Mg3BrCl5, sheet by GGA-PBEsol => EA 2.22 eV
Sb2Se3 (space group Pnma), 2D slab, 2 layers by HSE06@PBE => EA 4.04 eV [measured: Sb2Se3 (Pnma): electron affinity 4.15 eV]
Bi5SbTe9 (space group Cm), 2D slab, 1 layer by PBE0@PBE => EA 3.83 eV
ZrSSe (space group P3m1), 2D slab, 3 layers by PBE+D3(BJ) (remark: doubtful) => EA 5.23 eV
HfZr2TiSe8 (space group P2/m), 2D slab, 2 layers by r2SCAN+rVV10 => EA 5.40 eV
MgZnCl4 (space group C2/m), 2D slab, 2 layers by LDA => EA 3.85 eV
In4GaSb5 (space group I-4m2), (100)-oriented surface, 4.6 Å film by GGA-PBE => EA 4.02 eV
tetragonal SrTiO3 (space group I4/mcm), (100) surface, 5.5 Å film by GGA-PBEsol => EA 2.38 eV [measured: SrTiO3 (Pm-3m): electron affinity 3.9 eV]
Rb2PtC2 (space group P-3m1), (11-20)-oriented surface, 5.5 Å film by GGA-PBEsol => EA 0.58 eV
RbLiF2 (space group C2/c), (001)-oriented surface, 7.7 Å film by HSE06@PBE => EA 0.76 eV
Hf2N2O (space group C2/m), (100)-oriented surface, 11.1 Å film by optB88-vdW => EA 3.00 eV
HfZrO4 (space group Cmmm), (100) surface, 13.7 Å film by GGA-PBE => EA 3.65 eV